We ran GGA-PBE on tetragonal In₂Ba₃O₅I₂ (I4/mmm) and found that its density is 5.63 g/cm³, its energy above competing phases is 25 meV/atom and its cohesive energy is 4.38 eV/atom.